B_Ge at the Y3Ge5(0001)/Ge(111) interface (1.2 x 10^14 cm^-2) was studied in DFT-r2SCAN (remark: the Fermi level reaches a band edge; an idealized interface; this method failed its lab check), where its electron barrier equals 0.30 eV and its hole barrier equals 0.06 eV. YSe on O-terminated diamond(001) was studied in DFT-r2SCAN, where its interface energy equals -4.99 J/m². Within dielectric-dependent PBE0, a-Hf0.6Ge0.4O2 on 4H-SiC (remark: a learned potential made the glass) is found to have a calculated insulator gap of 6.238 eV. Within r2SCAN+rVV10, a Tl(0001)/ZnO(10−10) stack (remark: this method failed a lab check: a work of adhesion's change between two substrates) is found to have a work of separation of 0.79 J/m² and a work of adhesion (at most twice the metal's surface energy) of 0.79 J/m². the junction between β-AlIn0.25Ga0.75O3 and β-Al0.25In0.25Ga1.5O3 on β-Ga2O3(001) was studied in a dielectric-dependent hybrid+SOC (remark: this method failed a lab check: barrier for holes), where its hole barrier from the first layer into the second equals -0.134 eV. Within r2SCAN with hybrid band edges, amorphous Ti0.9Nd0.1O1.95 on InGaAs2 (remark: a learned potential made the glass; this method failed its lab check; 4f levels left out) is found to have an electron barrier of 1.483 eV and a hole barrier of 2.534 eV. TmMg(100) on top of AgInO2(01-12) was studied in r2SCAN+rVV10, where its shortest distance across equals 2.00 Å and its interface dipole equals -1.01 eV. Within r2SCAN+rVV10, YNi2(100) on top of SrO(100) is found to have a shortest distance across of 2.09 Å and an interface dipole of 3.07 eV.